[r²SCAN] hexagonal TaRuGa [P6̄2m]: electron occupation of the 4p subshell per gallium atom = 2.3, occupied Ga 4p band centre relative to EF = -3.47 eV
[r²SCAN+rVV10] tetragonal Sr₄GaBi₄ [P4₂/nmc]: modulus of rigidity (G) = 14.1 GPa, elastic modulus = 37.2 GPa, Poisson's ratio = 0.32, ρ_calc = 6.41 g/cm^3, incompressibility K = 34.1 GPa, universal anisotropy index A^U = 1.7
[r²SCAN] orthorhombic Rh₂In₃ [Immm]: calculated band gap = 0.0 eV
[r²SCAN] MgPtSi [Pnma]: bare Drude plasma energy = 5.21 eV, lowest bare plasma energy over all polarisations = 4.53 eV, position of the lowest plasmon resonance = 18.96 eV, Q_LSP (−ε′/ε″) at 633 nm = 0.56, total solar absorptance of an opaque surface = 35 %, daylight transmittance of a 10 nm film = 31 %
[r²SCAN+rVV10] Sb3SeBr7 [P3m1]: electron occupation of the 5s subshell per antimony atom = 2.0, centre of gravity of the occupied Sb 5s states with respect to the top of the valence band = -7.75 eV, electron occupation of the 5p subshell per antimony atom = 2.2, electron occupation of the 4p subshell per selenium atom = 4.4, centre of gravity of the occupied Se 4p states with respect to the top of the valence band = -2.24 eV, electron occupation of the 4p subshell per bromine atom = 5.3
[r²SCAN+U] orthorhombic PbCu₂(SeO₃)₂Br₂ [Cmcm]: EFG Vzz (Se) = -34.8 ×10²¹ V/m², ηQ(Se) = 0.12, EFG Vzz (Br) = 16.1 ×10²¹ V/m², ηQ(Br) = 0.58, absolute value of the nuclear quadrupole coupling constant of bromine = 120 MHz, highest nuclear quadrupole resonance frequency of bromine = 63.5 MHz
[r²SCAN+rVV10 shifted to the HSE06 gap] tetragonal Ba₈As₅I [I4̄]: n∞ = 2.86, optical dielectric constant = 8.15, n at 589 nm = 3.80, birefringence in the long-wavelength limit = 0.058, birefringence Δn at 589 nm = 0.022, E_onset (direct absorption, α = 1/μm) = 1.74 eV
[r²SCAN] hexagonal TiVGaC [P6̄m2]: density of states at the Fermi level = 0.46 per eV per atom
[r²SCAN] rhombohedral Sc₄CoNi₂Rh [R3̄m]: closest Sc–Co contact distance = 2.72 angstrom, closest Sc–Ni contact distance = 2.73 angstrom, closest Sc–Rh contact distance = 2.76 angstrom
[HSE] La2SiCl2 [P-3m1]: calculated direct band gap = 0.90 eV, calculated band gap including spin-orbit coupling = 0.68 eV
[r²SCAN] Zr2Ni2As3 [C2/m]: volume per atom = 17 Å³/atom
[r²SCAN] MoMnB2 [Amm2]: CIE L* = 80, redness (a*) = 0.00, b* = 4, chroma C* = 4
[r²SCAN] cubic MgRhSn [F4̄3m]: ε′(633 nm) = -8.0, ε2 at 633 nm = 9.8
[r²SCAN] NaCu6InO8 [Pm-3]: Curie–Weiss temperature = -254 K
[r²SCAN] orthorhombic Au₅Sb [Cmmm]: Au–Au nearest-neighbor distance = 2.89 angstrom, closest Au–Sb contact distance = 2.98 angstrom
[r²SCAN] hexagonal CaCuGe [P6̄m2]: Bader volume averaged over Ca sites = 13.6 Å³, Bader volume averaged over Cu sites = 19.6 Å³, Bader volume averaged over Ge sites = 26.6 Å³
[r²SCAN] Sr2NiCu3As4 [P-4m2]: daylight transmittance of a 10 nm film = 60 %, hyperbolic bandwidth = 0.29 eV, mean interband ε″ (800–2500 nm) = 29
[r²SCAN+U] tetragonal Zn₂VO₄ [P4₁22]: me* in the ab plane = 26 mₑ, effective electron mass in the c direction = 38 mₑ
[r²SCAN+rVV10] triclinic C₁₈H₁₄CuN₈ [P1̄]: closest C–H contact distance = 1.08 angstrom, closest C–N contact distance = 1.17 angstrom, C–C nearest-neighbor distance = 1.33 angstrom, closest Cu–N contact distance = 1.96 angstrom
[r²SCAN] triclinic Ba₃As₂O₆ [P1̄]: closest As–O contact distance = 1.75 angstrom, closest Ba–O contact distance = 2.57 angstrom
[r²SCAN+rVV10] hexagonal La₂SiTe [P6₃/mmc]: DOS(EF) (with SOC) = 0.07 per eV per atom
[HSE] orthorhombic Cm₂WN₄ [Fddd]: calculated band gap = 1.9 eV
[r²SCAN+rVV10] orthorhombic Tl₄SF₂ [Cmcm]: electron occupation of the 2p subshell per fluorine atom = 5.6, centre of gravity of the occupied F 2p states with respect to the top of the valence band = -4.47 eV
[r²SCAN+U] Rb2SrNp2O7 [I4/mmm]: closest Np–O contact distance = 1.97 angstrom, closest Rb–O contact distance = 2.85 angstrom, closest Sr–O contact distance = 2.86 angstrom